Computed values

Compound  Symmetry  System  Theory  Computed Eg [eV]  expt.
IrGeP  Pmn21, No. 31  -  HSE06  0.48  -
PdAgZn2 intermetallic  Fm-3m, No. 225  -  PBEsol  0.00  -
platinum telluride PtTe5  Cmmm, No. 65  -  HSE06  0.00  -
AuIn intermetallic  P63/mmc, No. 194  (10-10) surface plane, 11.2 Å slab  r2SCAN  0.00  bulk AuIn (phase not stated): band gap 0 eV (a metal, no gap)
ZrPtZn2 intermetallic  F-43m, No. 216  (110) surface plane, 6.7 Å slab  r2SCAN  0.00  -
Pd4PtAg3 intermetallic  Pm, No. 6  -  HSE06  0.00  -
Ca2BiAsO6  Cmc21  -  r2SCAN  3.73  -
Na2TlPS4  I-42m  (100) surface, 14.1 Å film  HSE06  3.33  -
ordered Cd0.2Hg0.8S0.4Se0.6(100) surface  Imm2, No. 44  8.5 Å slab  HSE06  1.50  -
magnesium tantalum nitride Mg2TaN3  C2/m, No. 12  (010) surface plane, 4.6 Å slab  optPBE-vdW  0.00  -
SrYPt2P2  P-3m1  (11-20) surface, 4.1 Å film  HISS  0.00  -
Zr3Sn intermetallic  Pm-3m, No. 221  -  HSE12  0.00  Zr3Sn (A15, Pm-3n): band gap 0 eV (a metal, no gap)
CaCuIn  P-62m  (10-10) surface, 6.4 Å film  r2SCAN+SOC  0.00  -
Ta3Mn intermetallic  P4/mmm, No. 123  -  HISS+SOC  0.00  -
Ba4O3  P-43m  -  N12  0.16  -
LaPdGa  P-62m  (10-10) surface, 12.4 Å film  HSE06  0.00  -